Simulation summary

compound & space group & system & theory & remark & result \\
\hline
trigonal MgZnS2 & P3m1 & +3% uniaxial strain along [1-100] & vdW-DF-cx & - & strain energy 3.768 meV atom⁻¹; stress along the uniaxial loading direction (positive for tension) 1.878 GPa \\
tetragonal CsCl2 & I4/mmm & -0.5% uniaxial strain along [100] & r²SCAN & - & strain energy 0.036 meV atom⁻¹; stress along the uniaxial loading direction (positive for tension) -0.055 GPa \\
monoclinic Ag2CdSnSTe3 & Cm & -3% uniaxial strain along [010] & GGA-PBEsol & - & strain energy 3.623 meV atom⁻¹; stress along the uniaxial loading direction (positive for tension) -1.256 GPa \\
rhombohedral SnSiGe2 & R3m & +3% biaxial strain in the (0001) plane, other dimensions held & SevenNet-l3i5 (machine-learned potential) & - & strain energy 19.72 meV atom⁻¹; average in-plane stress (tensile positive) 3.899 GPa \\
monoclinic Sr4GeTeI2 & P2/m & +3% uniaxial strain along [100], other dimensions held & rev-vdW-DF2 & - & strain energy 4.734 meV atom⁻¹; stress along the uniaxial loading direction (positive for tension) 1.281 GPa \\
zinc blende cadmium monosulfide & F-43m & +2% uniaxial strain along [110] & PET-OMAD-S (machine-learned potential) & - & strain energy 1.443 meV atom⁻¹; stress along the uniaxial loading direction (positive for tension) 0.941 GPa \\
monoclinic silicon(IV) oxide (SiO2) & Cc & +1.6% biaxial strain in the (010) plane & mBEEF & - & strain energy 1.537 meV atom⁻¹; average in-plane stress (tensile positive) 1.491 GPa \\
rhombohedral LaFClI & R3m & +1.5% biaxial strain in the (0001) plane, other dimensions held & r²SCAN+D3(BJ) & - & strain energy 4.934 meV atom⁻¹; average in-plane stress (tensile positive) 1.837 GPa \\
orthorhombic Y2AlN3 & Immm & +1.6% biaxial strain in the (010) plane & GGA-PBEsol & - & strain energy 7.272 meV atom⁻¹; average in-plane stress (tensile positive) 5.598 GPa \\
hexagonal SrMgAl4 & P6/mmm & +2% uniaxial strain along [11-20], other dimensions held & mBEEF & doubtful: the k-mesh, or the interpolation on it, may be too coarse & strain energy 1.995 meV atom⁻¹; stress along the uniaxial loading direction (positive for tension) 1.701 GPa \\
trigonal InGa3P3Sb & P3m1 & +0.8% biaxial strain in the (11-20) plane & GGA-PBEsol & - & strain energy 1.190 meV atom⁻¹; average in-plane stress (tensile positive) 1.071 GPa \\
1:2 ordered perovskite barium calcium tantalate & - & +4.5% shear strain between [1-100] and [11-20] & rVV10 & - & strain energy 7.533 meV atom⁻¹; shear stress σs 3.547 GPa \\
triclinic In5GaAs3PSb2 & P1 & -2.4% biaxial strain in the (010) plane & r²SCAN+D3(BJ)-ATM & - & strain energy 8.846 meV atom⁻¹; average in-plane stress (tensile positive) -2.109 GPa \\
rhombohedral In2Ga3P3As2 & R3m & +1% biaxial strain in the (11-20) plane & GGA-PBEsol & - & strain energy 2.074 meV atom⁻¹; average in-plane stress (tensile positive) 1.399 GPa \\
orthorhombic TiSi3C4 & Amm2 & +2% biaxial strain in the (001) plane, other dimensions held & GGA-PBEsol & - & strain energy 12.13 meV atom⁻¹; average in-plane stress (tensile positive) 8.588 GPa \\
Ag2CdSiSe4 & I-42m & +1% uniaxial strain along [001] & SevenNet-l3i5+D3(BJ) (machine-learned potential) & - & strain energy 0.189 meV atom⁻¹; stress along the uniaxial loading direction (positive for tension) 0.247 GPa \\
tetragonal KNa4CuO2Se & P4/mmm & +3% uniaxial strain along [001], other dimensions held & r²SCAN & - & strain energy 4.874 meV atom⁻¹; stress along the uniaxial loading direction (positive for tension) 2.371 GPa \\
tetragonal bismuth oxyselenide (Bi2O2Se) & I4/mmm & -1.5% biaxial strain in the (110) plane & PET-MAD-S 1.6 (machine-learned potential) & - & strain energy 4.224 meV atom⁻¹; average in-plane stress (tensile positive) -2.530 GPa \\
MgInGa4S8 & F-43m & -1% uniaxial strain along [111] & CHGNet 0.3.0 (machine-learned potential) & - & strain energy 0.298 meV atom⁻¹; stress along the uniaxial loading direction (positive for tension) -0.477 GPa \\
MgCdSSe & P3m1 & -1.5% biaxial strain in the (0001) plane & r²SCAN & - & strain energy 3.567 meV atom⁻¹; average in-plane stress (tensile positive) -1.406 GPa \\
tetragonal zinc germanium diphosphide (ZnGeP2) & P-4m2 & +2% biaxial strain in the (001) plane & LDA & - & strain energy 6.342 meV atom⁻¹; average in-plane stress (tensile positive) 2.575 GPa \\
trigonal In3GaAl2N6 & P3m1 & +2.4% biaxial strain in the (0001) plane, other dimensions held & AM05 & - & strain energy 15.72 meV atom⁻¹; average in-plane stress (tensile positive) 7.838 GPa \\
perovskite potassium metatantalate & - & +2.4% shear strain between [001] and [110] & r²SCAN & - & strain energy 2.460 meV atom⁻¹; shear stress σs 2.585 GPa \\
tetragonal GaAl2As3 & I-4m2 & +2% uniaxial strain along [001] & PET-MAD-S 1.6 (machine-learned potential) & - & strain energy 2.083 meV atom⁻¹; stress along the uniaxial loading direction (positive for tension) 1.479 GPa \\